Formula, Symmetry, Case, Method, Result
anosovite-type tantalum(V) nitride, -, "iridium atom occupying a tantalum lattice site, on the 8f site with 6 N neighbours at a mean 2.09 Å", r2SCAN, nearest-neighbor Ir-N distance (charge state +6) 1.77 angstrom; off-center displacement of Ir (charge state +6) 0.27 angstrom; nearest-neighbor Ir-N distance (charge state +5) 1.83 angstrom; off-center displacement of Ir (charge state +5) 0.22 angstrom; nearest-neighbor Ir-N distance (charge state +4) 1.89 angstrom; off-center displacement of Ir (charge state +4) 0.16 angstrom
ordered Ga0.125Al0.875N, #8, "iridium atom occupying a gallium lattice site, an ordered alloy", r2SCAN, nearest-neighbor Ir-N distance (charge state +2) 1.94 angstrom; off-center displacement of Ir (charge state +2) 0.16 angstrom; nearest-neighbor Ir-N distance (charge state +1) 2.00 angstrom; off-center displacement of Ir (charge state +1) 0.19 angstrom; nearest-neighbor Ir-N distance (charge state 0) 2.07 angstrom; off-center displacement of Ir (charge state 0) 0.12 angstrom